When LiPb(CO3)2 [R-3] is calculated with r2SCAN, the electron density-of-states effective mass is 2.8 mₑ, the N$_{c}$ at room temperature is 1.2e+20 cm^-3, the hole effective mass m$_{p}$* is 5.7 mₑ, the valence band DOS mass is 19 mₑ, the valence band effective density of states N$_{v}$ at room temperature is 2.1e+21 cm^-3 and the E(VB) − E(VB−1) in the spin channel of the valence-band maximum is 0.52 eV. We ran r2SCAN with spin–orbit coupling on γ-lithium iron(III) oxide and found that its magnetic anisotropy constant K is 0.78 MJ/m³ and its magnetic anisotropy energy (MAE) is 0.17 meV per magnetic atom. We ran r2SCAN on Ba$_{2}$MgO$_{3}$ [C2/c] and found that its Froehlich coupling parameter of the electron polaron is 4.89 and its stabilisation energy of the electron polaron is 254 meV. We ran r2SCAN with HSE06 band edges on a vanadium dopant on a uranium site in Cs$_{2}$O$_{9}$P$_{2}$U [Pmmn] (growth conditions giving the lowest defect formation energy) and found that its formation energy at the VBM for charge state 0 is 2.60 eV and its formation energy at the VBM for charge state -1 is 4.04 eV. We ran r2SCAN+rVV10 on Br$_{3}$Cl$_{4}$Cs$_{8}$ [C2/m] and found that its hull distance is 55 meV per atom, its energy of cohesion is 3.08 eV atom⁻¹ and its mass density is 3.37 g/cc. We ran r2SCAN on Hf3Mn2Zn [P4/mmm] and found that its Curie point is 943 K, its mean-field ordering temperature is 1270 K, its Weiss constant θ is 1270 K and its total magnon bandwidth W$_{mag}$ is 562 meV. We ran r2SCAN with spin–orbit coupling on Mn$_{2}$MoNb$_{3}$ [P4/mmm] and found that its Mn orbital moment for magnetization along the c axis is 0.011 μB and its Mn orbital moment for magnetization along the a axis is 0.011 μB. When AlPt [C2/m] is calculated with r2SCAN, the V$_{zz}$ at the Pt nucleus is -11.6 ×10²¹ V/m² and the quadrupole asymmetry parameter for platinum is 0.98. When Sn2Sb2Te5 [P-3m1] is calculated with r2SCAN with spin–orbit coupling (remark: The undoped crystal's own electrons and holes change the coefficient by 10 μV/K or more up to 10¹⁹ per cm³ at 300 K, up to 10²⁰ at 600 K and up to 10²⁰ at 900 K, and the second set's often at heavier doping and lower temperature too. Those values hang on the overlap, and on giving electrons and holes the same relaxation time. r2SCAN can close a real gap), the intrinsic electrical conductivity in the c direction divided by the relaxation time at room temperature is 3.3 ×10¹⁸ per Ω m s, the intrinsic electrical conductivity in the c direction divided by the relaxation time at 600 K is 7.0 ×10¹⁸ per Ω m s and the intrinsic electrical conductivity in the c direction divided by the relaxation time at 900 K is 12 ×10¹⁸ per Ω m s. We ran r2SCAN on Al$_{3}$AuLa$_{2}$ [P6$_{3}$/mmc] and found that its absolute value of eQV_zz/h at the gold nucleus is 2.10 MHz and its highest pure quadrupole resonance frequency of gold is 1.05 MHz. We ran r2SCAN with spin–orbit coupling on Au$_{6}$MnSn [C2/m] and found that its Mn orbital moment for magnetization along [−0.90 0 1] is -0.002 μB and its orbital magnetic moment of manganese with spins along the b axis is 0.004 μB. We ran r2SCAN with spin–orbit coupling on Gd2O2(SeO4) [I-42m] and found that its magnetic anisotropy constant K is -0.017 MJ/m³ and its magnetic anisotropy energy (MAE) is -0.0069 meV per magnetic atom.